First-principles data

Mg₂Ag₃In (P-3m1) | HSE | DOS within ~0.2 eV of E_F: 0.207 states/eV per atom